Computed values

The recoil ejection of F from the surface of clean Si(100)-p(2×2) buckled-dimer surface after addition of 13.5 F atoms per nm² (topmost F, bonded to 1 surface Si atom, initial velocity along the outward normal, 1.18 nm² supercell, T = 0 K) was studied in r2SCAN meta-GGA (remark: Bader's method divides the host's own bonds unreliably), where its mean Bader charge of the Si bonded to it (before the kick) equals 0.98 e.
The recoil ejection of F from the surface of H-passivated Si0.5Ge0.5(100)-2×1 (one H on every dimer atom) after an uptake of 4.9 HF/nm² (topmost F, bonded to 1 surface Si atom, initial velocity along the outward normal, 1.22 nm² supercell, T = 0 K) was studied in r2SCAN meta-GGA (remark: Bader's method divides the host's own bonds unreliably), where its mean Bader charge of the Si bonded to it (before the kick) equals 2.45 e.